Calculated properties

r2SCAN+rVV10 gives the band of the wag of CH2 bonded to C and Zn (mixed with the rock of CH3 bonded to C; one mode per cell) at the reacting site before the step O-H* + O-ZnEt* → (O)2Zn* + C2H6 (earlier: ZnEt2 binds at O-H and loses Et as C2H6) on OH-terminated amorphous InGaZnO4 (6.9 OH nm⁻²) (1.2 nm² surface cell) (remark: not checked against measurements; one small patch, and a learned potential made the glass) an integrated IR absorption intensity per cell, polarised along the surface normal of 12 km/mol.